Computed values

crystal	system	theory	remark	result
Ru(PhEt)(chd) adsorbed on Ru(0001) precovered with 5.0 H per nm²	1.59 nm² cell, PhEt: ethylbenzene, chd: 1,3-cyclohexadiene	rev-vdW-DF2	this method missed its lab check on clean surfaces; the search may have missed a lower arrangement of the layer	adsorption energy (negative if bound) -1.87 eV; change in adsorption energy from the clean surface (positive if weaker) 0.07 eV
distorted cubic TaN(100), bare, with adsorbed CHF<sub>3</sub>	molecularly adsorbed at 0.65 per nm²	vdW-DF2	the same calculation in r2SCAN+rVV10 missed its lab check; the thin slab distorts; the surface is metastable, as it has a lower form	adsorption energy (negative if bound) -0.31 eV
TDMAH adsorbed on clean Mo(110)	molecularly adsorbed at 0.89 per nm²	r2SCAN+rVV10	this method missed its lab check	adsorption energy (negative if bound) -3.71 eV
CH3I adsorbed on α-cristobalite SiO2(101) with 4.9 single silanols per nm²	coverage 0.61 per nm², intact	rev-vdW-DF2//r2SCAN+rVV10	the same calculation in r2SCAN+rVV10 missed its lab check	adsorption energy (negative if bound) -0.39 eV
H atom adsorbed on the clean Cu(110) surface	surface coverage 0.93 /nm²	RPBE	the same calculation in r2SCAN+rVV10 missed its lab check	adsorption energy (negative if bound) -2.35 eV; adsorption energy (against half a free H2 molecule) -0.06 eV
CH<sub>3</sub> on amorphous HfO<sub>2</sub> with 6.7 OH/nm²	molecularly adsorbed at 0.84 per nm²	rev-vdW-DF2//r2SCAN+rVV10	not checked against measurements; one small patch, and a learned potential made the glass	adsorption energy (negative if bound) -0.20 eV
EtCOOH adsorbed on Si0.5Ge0.5(100)-(2×1), with one H on each dimer atom	molecularly adsorbed at 0.82 per nm²	ωB97M-V//r2SCAN+rVV10	not checked against measurements; one random arrangement of the alloy; at best metastable, as a reacted form is lower in r2SCAN+rVV10	adsorption energy (negative if bound) -0.48 eV
MoOCl<sub>4</sub> on mono-H-terminated Si(100)-(2×1), both dimer atoms carrying one H each	molecularly adsorbed at 0.85 per nm²	ωB97M-V//r2SCAN+rVV10	not checked against measurements; partly dissociated, with a bond stretched by over 18%; at best metastable, as a reacted form is lower in r2SCAN+rVV10; a bond of the surface opens	adsorption energy (negative if bound) -2.15 eV
CH<sub>3</sub>CH<sub>2</sub>CH<sub>2</sub>CH<sub>3</sub>_ads on rhodium (211)	-	r2SCAN+rVV10//rev-vdW-DF2	the same calculation in rev-vdW-DF2 missed its lab check; the slab's lower magnetic state isn't used	adsorption energy (negative if bound) -0.82 eV; formation energy (against CH4(g) and H2(g)) 1.39 eV
Rh(acac)3 on α-Al<sub>2</sub>O<sub>3</sub>(0001) bearing 15.3 nm⁻² bridging OH	molecularly adsorbed at 0.73 per nm²	ωB97M-V//r2SCAN+rVV10	not checked against measurements	adsorption energy (negative if bound) -1.00 eV
EtSH adsorbed on bare β-Si3N4(0001)	coverage 0.67 per nm², intact	ωB97M-V//r2SCAN+rVV10	not checked against measurements; the surface is metastable, as it has a lower form; at best metastable, as a reacted form is lower in r2SCAN+rVV10	adsorption energy (negative if bound) -1.93 eV
SiBr<sub>3</sub>N(CH<sub>3</sub>)<sub>2</sub> on tetragonal MoSi<sub>2</sub>(112) with Si termination	-	r2SCAN+rVV10//rev-vdW-DF2	the same calculation in rev-vdW-DF2 missed its lab check	adsorption energy (negative if bound) -1.09 eV; formation energy (against CH4(g), NH3(g), SiH4(g), HBr(g) and H2(g)) -1.95 eV
H2S adsorbed on GaN(10-10), with one OH on each top Ga and one H on each top N	coverage 1.01 per nm², intact	r2SCAN+rVV10	not checked against measurements	adsorption energy (negative if bound) -0.44 eV